Computed values

1. Hf2ZrC2 (R-3m): DFT-r2SCAN K0 164 GPa
2. ordered In₀.₂₅Al₀.₇₅N (Cm): DFT-r2SCAN K0 189 GPa
3. CaHf₃N₄ (P6₃/mmc): DFT-PBEsol K0 222 GPa
4. Zn8CrTa7O28 (P1): DFT-r2SCAN K0 125 GPa
5. SrB₂S₄ (P2₁/c): DFT-r2SCAN K0 51 GPa
6. Ta₂W₃ (I4/mmm): DFT-r2SCAN K0 268 GPa
7. AgSi₃₁B₁₆P₁₆ (C2): DFT-r2SCAN K0 123 GPa
8. CaY₄O₆ (Cmcm): DFT-r2SCAN K0 134 GPa
9. Sc₃Ir₅Si₂ (P4/mbm): DFT-r2SCAN K0 204 GPa
10. Gd2Te5 (Cmcm): DFT-r2SCAN K0 40 GPa
11. FeSi₁₇N₂₄ (Pm): DFT-r2SCAN K0 245 GPa
12. Y₁₁RhF₃₆ (P1): DFT-r2SCAN K0 112 GPa
13. PbZnIn2O6 (R3): DFT-r2SCAN K0 160 GPa
14. RbBiS₂ (R3̄m): r²SCAN+rVV10 K0 44 GPa
15. NaSbTe₂ (R3̄m): r²SCAN+rVV10 K0 34 GPa
16. spinel ZnCr₂O₄: DFT-r2SCAN K0 200 GPa [experimental value: bulk modulus = 183.1 GPa (spinel)]